PBEsol run on FePt6In (space group P4/mmm) finished: formation energy from the elements = -0.28 eV/atom
SOGGA run on As₄SO₇ (space group P-1), external pressure of 3 GPa finished: computed band gap = 2.56 eV
HLE17 run on C₈H₆S₂ (space group P2₁/c), ε = +1.5% along [001], all other strain components zero finished: hole effective mass (harmonic mean over directions) = 7.711 m₀
r²SCAN run on fcc Pt, ε = -3.6% along [001], all other strain components zero finished: average DOS within approximately ±0.2 eV of the Fermi level = 1.656 states/eV per atom, average electron speed at the Fermi level = 4.509 10⁵ m/s, strain energy Es = 20.87 meV per atom, uniaxial stress (+ tensile, − compressive) = -13.13 GPa
PBEsol run on ScSbSe₃, two-dimensional (2D) nanosheet, ε_biax = +0.8% in plane (remark: doubtful) finished: E_vac − E_CBM = 5.16 eV
r²SCAN run on PdCo₂PtGe₂ (space group Amm2) finished: formation energy from the elements = -0.14 eV/atom
r2SCAN+D3(BJ) run on SiP₂O₆F₂ (space group P-3), (0001) biaxial strain, ε = -0.75% finished: strain energy Es = 0.769 meV per atom, half-trace of the in-plane stress tensor (compression negative) = -1.102 GPa
PBEsol run on Ba₂SnTeS₆ (space group Pmn2₁) finished: computed band gap = 0.67 eV
PET-OMat-S (machine-learned potential) run on CrRuIrGa (space group R3m), uniaxial [1-100] strain of -2% finished: cell volume per atom = 13.7 Å^3/atom
LDA run on Y₅Ga₃N₈ (space group C222), lattice fixed to that of Sc₅Ga₃N₈ (remark: doubtful) finished: hole effective mass (harmonic mean over directions) = 0.412 m₀
r2SCAN0 run on Ag₆Si₂O₇ (space group P2/c), uniaxial [010] strain of -1.5% finished: lowest photon energy hν with α ≥ 10 μm⁻¹ = 3.706 eV, reflectance (589 nm) = 12.69 %, index of refraction at 589 nm = 2.107, imaginary part of the refractive index at 589 nm = 0.000, index of refraction at 193 nm = 2.116, imaginary part of the refractive index at 193 nm = 0.713
PBEsol run on LiICl₂ (space group P6₃/mmc) finished: hole effective mass (harmonic mean over directions) = 0.882 m₀